First-principles data

α-cristobalite SiO$_2$(101) surface with a coverage of 4.9 Cl/nm², etch step (*O)3SiCl + HCl(g) + H2O(g) → (*O)2SiCl2 + *OH + H2O(g) (HCl breaking the Si-O back bond, with H2O as the proton's relay), in-plane cell area of 1.63 nm²; RPBE//r2SCAN+rVV10 (remark: not checked against measurements; a better way to the gas may need less); desorption energy of the gaseous product -0.05 eV